Computed values

Crystal  Symmetry  Case  Functional  Remark  Result
AgGa3As2Te2  P-4m2  -  PBEsol  -  energy of formation -0.24 eV/atom
Sr2Ni2Si5Ge  Amm2  -  MACE-MPA-0 (machine-learned potential)  without LO-TO splitting  top optical phonon 331 cm-1
NbMoCN  R3m  at 2.5 GPa  r2SCAN  -  density of states within about 0.2 eV of the Fermi level 0.369 states/eV per atom; mean Fermi velocity 5.423 10⁵ m/s
Y$_{3}$In$_{3}$Bi$_{2}$O$_{14}$  C2  -  r2SCAN  -  density 7.061 g/cm³; mean distance to the nearest neighbour 2.129 Å; lattice constant a 10.50 Å; lattice constant b 7.443 Å; lattice constant c 7.542 Å; β of the conventional cell 90.93 °
ordered Hf$_{0.5}$Ti$_{0.5}$SeTe  P2/m  under uniaxial strain of -2% in the [010] direction  optB88-vdW  -  computed band gap 0.00 eV
ordered ZnGePSb$_{0.5}$As$_{0.5}$  P1  +2.4% equibiaxial strain in (001)  r2SCAN  -  lowest optical phonon at the zone centre (negative if imaginary) 77.36 cm⁻¹
Nb$_{2}$Ti$_{3}$Ir  R$\bar{3}$m  -  SCAN+rVV10  -  volume 16.5 Å³/atom
CsHF  C2/m  at 1.5 GPa  SOGGA  -  lowest optical phonon at the zone centre (negative if imaginary) 35.33 cm⁻¹; mean electronic relative permittivity 2.420; long-wavelength refractive index (mean over directions) 1.556
Nb2VMn3Al6  Imm2  -  MACE-MPA-0 (machine-learned potential)  -  volume 13.8 Å³/atom
GeSi$_{5}$  P2/m  -  LDA  -  energy of formation 0.01 eV/atom
ScZrW$_{4}$  F$\bar{4}$3m  -  SCAN  -  volume 18.1 Å³/atom
Ba2Zn2SiPb  P-6m2  -  mBEEF  -  volume 30.6 Å³/atom